Computed values

Compound & Space group & Functional & Result \\
\hline
VNb2TaS10 & #6 & HSE06+D3 & mean separation ⟨d⟩ between niobium and its 5 closest neighbors 2.375 Å; mean separation ⟨d⟩ between tantalum and its 5 closest neighbors 2.375 Å \\
NbTa3Ru4C6 & #1 & r2SCAN & mean separation ⟨d⟩ between niobium and its 5 closest neighbors 2.235 Å \\
Nb2NaKS6 & #8 & PBEsol & mean separation ⟨d⟩ between niobium and its 5 closest neighbors 2.367 Å \\
Ta2NbVO10 & Pm & HSE06 & mean separation ⟨d⟩ between niobium and its 5 closest neighbors 1.915 Å; mean separation ⟨d⟩ between vanadium and its 5 closest neighbors 1.798 Å \\